First-principles data

monoclinic Cu2CdGeSeS3 (Cm), (1 1 -2)-oriented surface, top layer Se, then Ge, from the bulk band edges | DFT-HSE06 | electron affinity: 4.3 eV
half-Heusler TiPtGe, As substituting for Ge | DD-RSH-CAM (remark: further charges may be stable) | transition level above valence band (+1/0): 1.38 eV | transition level below conduction band (+1/0): 0.02 eV
orthorhombic HgCd2S3 (Cmc21), antisite S on the Hg sublattice | r2SCAN+rVV10 with HSE06 band edges (remark: further charges may be stable) | zero phonon line (electron capture at charge +1): 0.96 eV | relaxation energy (electron capture at charge +1): 0.48 eV | mean phonon energy (electron capture at charge +1): 21 meV | classical barrier to nonradiative capture (electron capture at charge +1): 0.12 eV | emission peak if radiative (electron capture at charge +1): 0.48 eV | emission width at 300 K (electron capture at charge +1): 0.38 eV
monoclinic CaCrF5 (C2/c), neutral F-site vacancy, site 8f at 0.23 0.02 0.62, F-rich | r2SCAN+U | formation energy: 5.1 eV